HSE06-D3//r2SCAN+rVV10 run on dicobalt hexacarbonyl tert-butylacetylene adsorbed on α-cristobalite SiO2(101) with 4.9 single silanols per nm², adsorbed without dissociation, 0.61/nm² (remark: the same calculation in r2SCAN+rVV10 missed its lab check) finished: electronic adsorption energy ΔE_ads, exothermic negative = -0.89 eV